DFT results

Calculations on an In atom (bonded to 5 O; 3.78 Å from the defect) at an O vacancy holding two H (charge +2; as one H on metal and a hydroxyl; the missing O was bonded to 1 In, 1 Ga and 2 Zn; nearest metals Ga at 1.8 Å, Zn at 2.1 Å, In at 2.3 Å, Zn at 2.5 Å and Zn at 3.3 Å) in amorphous InGaZnO4 cooled from the melt at 270 K/ps with LAK on r2SCAN geometries (remark: such values missed their lab check, which had only other elements; a learned potential made the glass) yield a ¹¹⁵In C_Q of -189 MHz.